First-principles data

monoclinic β polymorph of Ga2O3 (C2/m) with Ga-site Nb doping (site fraction 4.17%, dopant density 1.6×10²¹/cm³), dopants: neutral and periodic, site neighbors: 6 O, lattice: undoped r2SCAN, site symmetry: m, SOC: off | TASK on r2SCAN geometries (remark: not checked against measurements; dopant states pin the Fermi level, so the carrier count is an estimate) | fraction of the conduction band edge state on niobium 2.7 % | energy of the minority-spin conduction band edge relative to the majority-spin edge 0.030 eV
InGaZnO4 (R3m) with Nb on 25% of the Ga sites (3.1×10²¹ cm⁻³), crystal with Ga and Zn in separate layers, periodic array of neutral dopants, at the undoped r2SCAN lattice, site symmetry m, no spin-orbit coupling | LAK on r2SCAN geometries (remark: not checked against measurements; another form is close in energy, and other methods may prefer it; dopant states pin the Fermi level, so the carrier count is an estimate) | fraction of the conduction band edge state on niobium 2.6 % | energy of the minority-spin conduction band edge relative to the majority-spin edge 0.079 eV